Compound, Symmetry, Case, Functional, Computed bandgap [eV]
tetragonal Al₄GaP₅, I4̄, "+1.6% (001) biaxial strain, out-of-plane dimension fixed", HSE06, 2.25
monoclinic AlGaIn₂Se₄, C2, -, evGW@r²SCAN, 1.33
MgTlF3, Pm-3m, at 8 GPa, r²SCAN, 4.52
tetragonal AlIn₄Sb₅, I4̄m2, +0.75% [110]/[001] shear strain, AM05, 0.00
triclinic In₄S₂SeTe₃, P1, ε_biax = +1% in the (010) plane, DD-RSH-CAM, 2.17
tetragonal Mn₂PrSi₂, I4/mmm, -, GGA-PBEsol, 0.00
trigonal CdO₂Zn, P3m1, -, HSE06, 0.95
monoclinic O₃SrZr, P2₁/m, -, mTASK, 6.54